AgInAsI (space group R3m) / SevenNet-l3i5 (machine-learned potential) / volume per atom: 32.7 Å³/atom
W3VS7Se (space group P3m1), -1% biaxial strain in the (0001) plane / PBE+D3(BJ) / volume per atom: 17.1 Å³/atom